Formula & Space group & System & Theory & Strain energy [meV per atom] & Average in-plane stress (σ$_{xx}$ + σ$_{yy}$)/2 (tensile > 0) [GPa] \\
\hline
barium zirconium titanium oxide Ba$_{2}$ZrTiO$_{6}$ & Pmm2, no. 25 & +0.5% biaxial strain in the (010) plane & DFT-PBE & 0.428 & 1.215 \\